Calculated properties

Calculations on a neutral aluminum vacancy (site 3 of 4) in Al8Hf3Sc (P3m1, trigonal) (supercell size: 36 atoms, reference: pure elements) with DFT (PBEsol) yield a ΔEf of 1.87 eV. With PET-OMAD-S (machine-learned potential), we obtain for Au3Ca2Y (Cmmm, orthorhombic) a GH of 27.67 GPa, a Hill-averaged Young's modulus of 72.38 GPa, a Voigt-Reuss-Hill Poisson ratio ν_VRH of 0.308, a longitudinal wave speed cL in a polycrystal of 3.272 km s⁻¹, a shear sound speed (polycrystalline) of 1.724 km s⁻¹ and a ΘD (elastic) of 203.0 K. Calculations on a gold dopant on a nickel site in CoHfNi4 (F-43m, cubic) (site fraction 1/16) with r2SCAN meta-GGA yield a N(E) within ~0.4 eV of EF of 0.748 states/eV per atom, a spin polarization around the Fermi energy of -36.16 %, a net spin magnetisation per cell of 9.747 μB and a highest spin moment of any atom of 1.852 μB. With DFT (PBEsol), we obtain for LaNi4Pt (Cmmm, orthorhombic) a longitudinal wave speed cL in a polycrystal of 4.909 km s⁻¹, a shear sound speed (polycrystalline) of 2.578 km s⁻¹ and a ΘD (elastic) of 351.8 K.